Calculated properties

With rev-vdW-DF2, we obtain for OOH adsorbed on Rh(111) with a precoverage of 3.0 PF₃ nm⁻² (1.01 nm² of surface per periodic cell) (remark: an adsorbed state may be short-lived) a minimum adsorbate–surface O–Rh distance of 2.06 Å, an O-O bond length of the adsorbed species of 1.58 Å and an adsorbate O–H bond length of 0.98 Å.